DFT results

Au1 W1(110) slab (Pm-3m), 4.5-Å-thick slab by GGA-PBEsol => density of electronic states g(E) within roughly 0.2 eV on either side of the Fermi level 1.557 states/eV per atom
Ga1 In3 P2 Sb2(11-20) slab (R3m), 10.8-Å-thick slab by HSE => ionization energy 5.16 eV
BeBr2 (Ibam), Se substituting for Br, 25% Se by r²SCAN+D3(BJ) => total spin moment m_s of the cell 1 μB, maximum local spin moment 0.502 μB
B2 Ru1 (Pmmn), Sb at the Ru position, dopant: Sb, 25% by HSE => density of electronic states g(E) within roughly 0.4 eV on either side of the Fermi level 0.218 states/eV per atom
Sn7Ge2Si5 (Imm2), In substituting for Sn (site 6 of 7), 1 in 14 by r²SCAN => energy of substitution -0.02 eV
Hf1 Sn1 Zr1(100) slab (P4/nmm), 8.2-Å-thick slab by N12 => surface energy σ 1.96 J/m²
Hf3 N8 Ta1 Zr3 (R-3m), neutral N-site vacancy (5-fold site), supercell of 30 atoms by vdW-DF-cx => density of electronic states g(E) within roughly 0.4 eV on either side of the Fermi level 0.286 states/eV per atom
Ca2LaAg2Ge2 (R-3m), (11-20) surface, 4.6 Å film by GGA-PBEsol => surface energy σ 0.80 J/m²
Ga3 In1 Se3 Te1 (Cm), 2D sheet, layer number N = 1 by rVV10 => cleaving energy 0.31 J/m²
Ag1 Se3 Sr1 Y1(001) slab (P21/m), 8.9-Å-thick slab by r²SCAN => calculated bandgap 1.89 eV
P1 Pd2 (P31m), neutral P-site vacancy (site 2 of 2), supercell of 27 atoms by DFT-LDA => density of electronic states g(E) within roughly 0.4 eV on either side of the Fermi level 0.354 states/eV per atom
In1 Te1 (Fm-3m), As at the In position, sublattice concentration 1/27 by r²SCAN => density of electronic states g(E) within roughly 0.4 eV on either side of the Fermi level 0.455 states/eV per atom
paratellurite (TeO2), Ru at the Te position, sublattice concentration 1/8 by r²SCAN => total spin moment m_s of the cell 2 μB
Cu1 Ir1 Ru1 (P4/nmm) by r²SCAN+D3(BJ)-ATM => density of electronic states g(E) within roughly 0.2 eV on either side of the Fermi level 0.693 states/eV per atom
Cu2 Fe1 Sc8(110) slab (C2/m), 4.5-Å-thick slab by DFT-LDA => WF 3.05 eV
Cs2 Po5(001) slab (C2/m), 15.9-Å-thick slab by r²SCAN => mean distance to the closest neighbouring atom 3.316 Å, vertical distance between the film's topmost and bottommost nuclei 14.23 Å, shortest interatomic distance 3.034 Å
Pd4Pt2Ge3 (Amm2) by PET-OMat-S (machine-learned potential) => Debye temperature from elastic constants 230.1 K
As3 Ga2 In2 Sb1(010) slab (Cm), 8.4-Å-thick slab by r²SCAN => mean distance to the closest neighbouring atom 2.528 Å, vertical distance between the film's topmost and bottommost nuclei 7.610 Å, shortest interatomic distance 2.446 Å
Al1 Cu1 Se1 Te1 (Cc), P at the Te position, sublattice concentration 1/10 by HSE (remark: doubtful: the k-mesh, or the interpolation on it, may be too coarse) => calculated largest energy gap near the Fermi level 2.142 eV
F1 K1 Se2 Zr1(010) slab (P21/m), 5.7-Å-thick slab by HLE16 => ionization energy 5.91 eV
Fe1 Ir3 La2 P4 (P-4m2) by GGA-PBEsol => cell parameter a 4.139 Å, c-axis length 9.498 Å
Co5 Ga4 Mg1(110) slab (P4/mmm), 8.1-Å-thick slab by HSE => magnetic moment per atom 0.78 μB per atom
BaIrNiSi2 (I-4m2), Pt substituting for Ni, 1 in 5 by HSE => energy of substitution -1.01 eV
Pb1 S2 Se1 Sn2 (Cmc21) by PET-MAD-S 1.6 (machine-learned potential) => lowest ω_opt(Γ) (< 0 if imaginary) 17.75 cm-1